Computed values

[PET-MAD-S 1.6 (machine-learned potential)] GeSi5C6 in P-4m2: Voigt–Reuss–Hill shear modulus = 171.3 GPa, VRH-averaged elastic modulus E = 400.7 GPa, elastic modulus C11 = 466.4 GPa, elastic modulus C12 = 16.72 GPa, elastic modulus C13 = 125.0 GPa, elastic modulus C33 = 351.3 GPa
[r2SCAN+D3(BJ)] rhombohedral Hf3TiSe8 in R-3m: volumetric mass density = 6.742 g cm⁻³, ⟨dNN⟩ = 2.613 Å, lattice constant a = 7.402 Å, unit cell dimension c = 18.92 Å, mean distance d_avg of the 6 nearest atoms from the Ti site = 2.585 Å